DFT results

DFT-PBEsol run on intermetallic Ta4CuGa in I422 (remark: without LO-TO splitting) finished: highest zone-center phonon frequency = 282 cm-1